Simulation summary

When Pd2Ra3S [Cmmm, no. 65] is calculated with DFT (r2SCAN), the shear modulus of elasticity is 16 GPa and the Young's modulus E is 41 GPa.

We ran hybrid DFT (HSE06) on NdCrS3 [Pnma] (remark: 4f levels left out) and found that its calculated E_gap is 1.0 eV.

When Sn4Ti9O26 [I41/amd, no. 141] is calculated with B3LYP, the formation energy is -2.8 eV per atom.

We ran Boltzmann equation in the hybrid HSE06 on NbNaO2 [R3m, no. 160] (temperature: 300) and found that its directionally averaged HSE06 κ_L at room temperature is 28.2 W/(m K), its κ_L along the lowest-κ direction at room temperature (HSE06, BTE) is 7.92 W/(m K), its κ_L,max/κ_L,min at room temperature (HSE06, BTE) is 4.85, its average phonon linewidth as a percentage of frequency at room temperature from a BTE calculation at the HSE06 level is 0.89 % and its coherence fraction κ_C/κ_L at room temperature (HSE06, BTE) is 0.35 %.

When TaTi2Cu4LaO12 [P-1, no. 2] is calculated with r²SCAN+U, the maximum magnetic moment on an individual atom is 0.75 Bohr magnetons, the saturation magnetization is 0.00 T and the energy by which FM order is favored over the best competing order is -2.5 meV per magnetic atom.

When UKS2 [R-3m, no. 166] is calculated with the free ion's multiplets, the theoretical free-ion effective moment per f ion at room temperature is 3.8 Bohr magnetons.

When (NO)(PF6) [I213] is calculated with r²SCAN+rVV10, the volumetric mass density is 2.80 g/cm^3 and the crystal binding energy relative to isolated atoms is 3.97 eV per atom.

We ran DFT (r2SCAN) on LaB3O6 [R3, no. 146] and found that its bulk modulus B is 173 GPa.

When HfCl2 [P63/mmc, no. 194] (temperature: 300) is calculated with Boltzmann equation in r²SCAN+rVV10, the directionally averaged κ_L at room temperature (r2SCAN, with vdW corrections for layers and chains) is 47.2 W/(m K), the smallest principal value of the lattice thermal conductivity tensor at room temperature from the Boltzmann transport equation with r²SCAN is 1.62 W/(m K), the anisotropy factor κ_lat(max)/κ_lat(min) at room temperature from the BTE with the r2SCAN meta-GGA is 43.30, the average phonon linewidth-to-frequency ratio at room temperature from the Boltzmann transport equation with r2SCAN is 0.32 % and the coherence fraction κ_C/(κ_P + κ_C) at room temperature from r2SCAN BTE calculations is 0.10 %.

We ran r²SCAN+rVV10 on Ga3GeTe2 [R3m, no. 160] and found that its formation energy is -0.2 eV per atom.

We ran DFT (r2SCAN) on Th4C3As [R-3m, no. 166] and found that its volumetric mass density is 10.13 g/cm^3, its energy relative to competing phases is -2 meV atom⁻¹, its crystal binding energy relative to isolated atoms is 6.90 eV per atom and its total density of states (TDOS) at E_F is 0.19 per eV per atom.

When HfC2N4 [C2/c, no. 15] is calculated with hybrid DFT (HSE06), the calculated E_gap is 3.4 eV.